Simulation summary

r²SCAN+rVV10 predicts that Na4Mo3As3H (P63/m) has a cell volume per atom of 19.4 A^3/atom.
r2SCAN meta-GGA predicts that UCo2B2(105) (I4/mmm) has a γ_surf of 2.29 J/m2.
r²SCAN+rVV10 gives potassium bismuth disulfide (Fd-3m) a shear modulus G of 28 GPa and a Young modulus of 70 GPa.
r2SCAN meta-GGA gives Na3Ir4O12 (P1) a D_calc of 6.76 g/cm^3 and a crystal binding energy relative to isolated atoms of 4.53 eV per atom.
r2SCAN meta-GGA gives BiCuS (P1) a formation energy per atom of -0.17 eV per atom.
HSE06 hybrid DFT predicts that Ge4As2Te7 (R3m) has a calculated minimum direct energy gap of 0.50 eV.
r2SCAN meta-GGA gives In6WO12 (R-3) a formation energy per atom of -1.94 eV per atom.
r2SCAN meta-GGA gives Nb4Os4SnSb3 (P-43m) a shear modulus G of 74 GPa and a Young modulus of 197 GPa.
r2SCAN meta-GGA gives Ba2PtAu2 (Cmce) a cell volume per atom of 27.3 A^3/atom.
r2SCAN meta-GGA predicts that Ru2Rh3 (P-3m1) has a calculated electronic band gap of 0.00 eV.
r²SCAN+rVV10 predicts that FrTh2As3 (P-6m2) has a total magnetic moment per atom of 0.00 Bohr magnetons per atom.
r2SCAN meta-GGA predicts that Ac2InO2 (I4/mmm) has a bulk modulus B0 of 51 GPa.
r²SCAN+U predicts that V6O11 (P-1) has a bulk modulus B0 of 198 GPa.
r2SCAN meta-GGA predicts that YHf2Re6(010) (Cmcm) has a γ_surf of 2.73 J/m2.
r²SCAN+rVV10 gives RbSc7Ta2B16O2 (R-3m) a D_calc of 5.56 g/cm^3, a crystal binding energy relative to isolated atoms of 6.69 eV per atom and a density of states at the Fermi energy of 0.153 per eV per atom.
r²SCAN+rVV10 predicts that HgTe (Pnma) has a total magnetic moment per atom of 0.00 Bohr magnetons per atom.
r2SCAN meta-GGA predicts that CuInSnS4(103) (Imma) has a γ_surf of 0.53 J/m2.
r²SCAN+rVV10 gives trisodium antimonate(10-1) (P2/c) a γ_surf of 0.81 J/m2.
r2SCAN meta-GGA gives LaPd11Ag24 (Cm) a shear modulus G of 33 GPa and a Young modulus of 90 GPa.
r²SCAN+rVV10 gives BiMg4Al5Te10 (P1) a shear modulus G of 17 GPa and a Young modulus of 43 GPa.
r2SCAN meta-GGA gives LiAl2TaO6 (R3) a total magnetic moment per atom of 0.00 Bohr magnetons per atom.
r²SCAN+U gives PbCu7W8O32 (C2) a cell volume per atom of 11.4 A^3/atom.
r2SCAN meta-GGA gives ScNiAl (P-62m) a transport spin polarisation Pt (negative for minority spin) of 0.00 %, a min. plasma freq. over all directions of 3.63 eV, a maximum directional plasma frequency ωp,max of 5.52 eV, an electron mean free path–resistivity product λρ_0 of 10.9 10⁻¹⁶ Ω m², a resistivity–mean free path product along the most favorable axis of 7.0 10⁻¹⁶ Ω m² and a resistivity–mean free path product along the least favorable axis of 15.1 10⁻¹⁶ Ω m².
r2SCAN meta-GGA gives ordered Ge0.1Si0.9 (I-4) a shear modulus G of 68 GPa and a Young modulus of 164 GPa.